Calculated properties

Cu$_4$Au$_3$Al$_2$ (P$\bar{1}$) / r2SCAN / mean interband ε2 from 800 to 2500 nm 37
Y$_2$Hf$_2$Sn$_2$N (I4/mmm) / r2SCAN / mean interband ε2 from 800 to 2500 nm 26
Sc4NiB14 (P4/mnc) / r2SCAN / mean interband ε2 from 800 to 2500 nm 29
Y3Ag2Ge4 (C2/m) / r2SCAN / mean interband ε2 from 800 to 2500 nm 26
La$_2$IrS (R$\bar{3}$m) / r2SCAN+rVV10 / mean interband ε2 from 800 to 2500 nm 6.4
Zr$_5$TiIr$_6$ (C2/m) / r2SCAN / mean interband ε2 from 800 to 2500 nm 34
VW (Imma) / r2SCAN / mean interband ε2 from 800 to 2500 nm 42
CaLa2InC (P4/mmm) / r2SCAN / mean interband ε2 from 800 to 2500 nm 17
La$_3$AuAl$_3$Ge$_2$ (P$\bar{6}$2m) / r2SCAN / mean interband ε2 from 800 to 2500 nm 31
Ca$_3$AuGa$_3$Ge$_2$ (P$\bar{6}$2m) / r2SCAN / mean interband ε2 from 800 to 2500 nm 21
Sc$_2$InN (P6$_3$/mmc) / r2SCAN / mean interband ε2 from 800 to 2500 nm 18
Ti$_3$Mo$_2$Au (P4/mmm) / r2SCAN / mean interband ε2 from 800 to 2500 nm 54